stepped 4H-SiC(0001) surface with bilayer steps, H-terminated except at the reaction site, reaction SiH3Cl(g) → SiH3* + Cl* (dissociative adsorption) at two neighbouring atoms of a step's edge (bare C and bare C), slab model with a 2.62 nm² lateral cell by r2SCAN+rVV10 → Si-C bond length of the newly formed bond in the product 1.92 Å, Cl-C bond length of the newly formed bond in the product 1.84 Å